Simulation summary

[DFT-r2SCAN] In2Au2Sn [P-3m1], (0001) surface, 12.8 Å film: surface energy γ = 0.37 J/m2
[DFT-PBEsol] monoclinic CaMg₈Pd₄ [C2/m, No. 12], substitutional Ag impurity at the Pd site, substituted fraction x = 1/8: density of states N(E) averaged over approximately E_F ± 0.4 eV = 0.433 states/eV per atom
[PBEsol+SOC] tetragonal Ba₂Ag₃GaAl₄ [P4̄m2, No. 115], substitutional Mg impurity at the Ag site (4-fold site), 16.7% Mg substitution: density of states N(E) averaged over approximately E_F ± 0.4 eV = 0.567 states/eV per atom
[DFT-r2SCAN] rhombohedral MgCd₃STe₃ [R3m, No. 160], (112̄0) facet, slab thickness = 6.7 Å: surface energy γ = 0.32 J/m2
[DFT-PBEsol] orthorhombic In₂TiO₅ [Cmcm, No. 63], neutral Ti self-interstitial, 32-atom cell, μ_i = μ_i(pure element): E_form = -0.68 eV
[r2SCAN+D3(BJ)-ATM] vacancy-ordered double perovskite Rb₂SnBr₆: ΔE_f = -1.59 eV per atom
[DFT-PBEsol] tetragonal K₂PtI₆ [P4/mnc, No. 128], substitutional Br impurity at the I site (5-fold site), substituted fraction x = 1/24: cell length a = 7.372 Å, c-axis lattice parameter = 11.84 Å, mean dopant–nearest-neighbour distance = 2.523 Å, relative variation of the volume per atom = -0.533 %
[DFT-HSE06] orthorhombic CdHgS₂ [Pmc2₁, No. 26], substitutional As impurity at the S site (site 2 of 2), substituted fraction x = 1/16: calculated widest band gap in the vicinity of the Fermi level = 0.974 eV, calculated E_gap (HOMO-LUMO) = 0.000 eV
[DFT-r2SCAN] orthorhombic BeHgS₂ [Pmn2₁, No. 31], (1 0 0) facet, slab thickness = 7.4 Å: EA = 4.06 eV
[r2SCANh] M-type GdTaO₄ [C2/c, No. 15], substitutional Nb impurity at the Gd site, substituted fraction x = 1/4: calculated widest band gap in the vicinity of the Fermi level = 3.238 eV, calculated E_gap (HOMO-LUMO) = 1.212 eV, M_tot per cell = 23 μ_B, largest on-site spin moment = 6.942 μ_B
[BEEF-vdW] 1T-NbSe2 [P-3m1], Sb substituting for Nb, 1 in 9: density of states N(E) averaged over approximately E_F ± 0.4 eV = 0.522 states/eV per atom
[DFT-PBEsol] trigonal Mn₂Co₃Ge [P3̄m1, No. 164], (101̄0) facet, slab thickness = 10.4 Å: average distance from each atom to its closest neighbor = 2.385 Å, slab thickness d between the centres of the outermost atoms = 9.242 Å, minimum distance between any two atoms = 2.231 Å